Simulation summary

formula & case & theory & remark & result \\
\hline
In-Ga-Zn oxide (amorphous, 1:3:6 metal atomic ratio) & Zn atom (neighbours O at 1.96, 1.98, 2.07 and 2.24 Å; H at 1.68 Å; nearest metal Zn at 2.74 Å; 1.68 Å from the defect) at two interstitial H from a split H2 (charge 0; as one H on metal and a hydroxyl; the metals nearest to either H are Zn at 1.7 Å, Zn at 1.8 Å, Ga at 2.3 Å, Zn at 2.5 Å and In at 2.7 Å) & HSE06 ΔSCF on r2SCAN geometries & not checked against measurements; a learned potential made the glass & Zn 2p core-level binding energy shift relative to the Zn average in the defect-free film -0.12 eV \\
In-Ga-Zn oxide (amorphous, 1:4:1 metal atomic ratio) & metal atom (of those within 4 Å) whose 1s level changes most at an O vacancy (charge +2) & r2SCAN ΔSCF & not checked against measurements; a learned potential made the glass; without the cell's charged background, about 0.2 eV higher per unit of positive charge; most sites include a lasting rearrangement of the glass & lowest shift in Zn 2p core-electron binding energy (ΔCEBE) among 8 zinc sites, measured from the zinc mean in the defect-free film -0.22 eV; ΔBE(Zn 2p) relative to the Zn mean in the defect-free film (max of 8 Zn sites) 1.03 eV \\